DFT results

| compound | space group | system | method | remark | formation energy [eV/atom] |
|---|---|---|---|---|---|
| ZnCaAsCl | R-3m, no. 166 | 2D sheet, 1 layer | PET-OMAD-S+D3(BJ) (machine-learned potential) | - | -1.31 |
| RuFe3Be4Si4 | Imm2, no. 44 | - | r2SCAN | - | -0.32 |
| Sc2ZnSe4 spinel | - | - | rev-vdW-DF2 | - | -1.46 |
| InTi4GeC2 | P-6m2, no. 187 | - | PBEsol | - | -0.84 |
| In6Rh7PtSc2 | Pm, no. 6 | - | PET-OMat-S (machine-learned potential) | - | -0.62 |
| PbHgSSe | P2/m, no. 10 | - | HSE06 | - | -0.33 |
| ordered InP0.2As0.4Sb0.4 | I-4m2, no. 119 | - | TM | doubtful: it includes the strain energy of another functional's geometry | -0.08 |
| Zr2TaNb2VN2 | I4mm | - | SevenNet-l3i5 (machine-learned potential) | - | -0.79 |
| VTaSi | Pnma, no. 62 | - | PBEsol | - | -0.67 |
| PtSrAs | I4_1md, no. 109 | - | HSE06 | doubtful: it includes the strain energy of another functional's geometry | -1.14 |
| VScO3 | Pnma, no. 62 | - | WC | doubtful: it includes the strain energy of another functional's geometry | -3.08 |
| Ni3FeMn8As4 | P-43m, no. 215 | - | optPBE-vdW | doubtful: it includes the strain energy of another functional's geometry | 0.04 |
| SnAl2MgO6 | R3, no. 146 | - | r2SCAN | - | -2.82 |
| LaPdSn | Pnma | - | r2SCAN | - | -0.98 |
| Sn2AgMgSr | I-4m2, no. 119 | - | BEEF-vdW | doubtful: it includes the strain energy of another functional's geometry | -0.37 |
| Ti2WSi2 | P4/mbm | - | vdW-DF-cx | doubtful: it includes the strain energy of another functional's geometry | -0.72 |
| Co7Rh4Ru3 | P3m1, no. 156 | - | optB88-vdW | doubtful: it includes the strain energy of another functional's geometry | 0.10 |
| Na2Li2MgZnTe4 | Cm | - | PBEsol | - | -0.84 |
| ZnInLaTeSe2 | Pm, no. 6 | - | r2SCAN | - | -1.16 |
| Ti2BN | Cmcm, no. 63 | - | N12 | doubtful: it includes the strain energy of another functional's geometry | -1.36 |
| Mg4AsSe2I | I-4, no. 82 | - | PBEsol | - | -0.95 |
| Al3Sb2As | Cmcm | - | r2SCAN | - | -0.08 |
| Ni2Co5Fe2Si | P4/mmm, no. 123 | - | PBEsol | - | -0.10 |
| Mg2Hg3CdO6 | P1, no. 1 | - | MS0 | doubtful: it includes the strain energy of another functional's geometry | -1.22 |
| Sr3GeO | Imma, no. 74 | - | LDA | - | -1.78 |
| Pt4LuY3Li4Ge4 | P-43m, no. 215 | - | HSE06 | - | -0.97 |
| Al12AgCuPt2Ru2 | I4mm, no. 107 | - | MACE-MPA-0 (machine-learned potential) | - | -0.37 |
| MnPbTeO6 | P312 | - | r2SCAN+rVV10 | not the ground state; doubtful: it includes the strain energy of another functional's geometry | -1.57 |
| MnWTa2 | Pmma, no. 51 | - | LDA | doubtful: it includes the strain energy of another functional's geometry | -0.12 |
| RuCaSr2O6 | Fm-3m, no. 225 | - | WC | not the ground state | -2.22 |
| GaAlTe3 | Cc | - | HSE06 | - | -0.49 |
| AlScCl6 | R3, no. 146 | - | PET-OMat-S+D3(BJ) (machine-learned potential) | - | -2.12 |